According to DFT-r2SCAN, Hf4 Mn5 Mo3 (P-6m2) has an enthalpy of formation of -0.17 eV/atom.

According to r²SCAN+U, Cu3 O4 Sr1 (Pm-3n) has a total magnetic moment per atom of 0.00 μB per atom.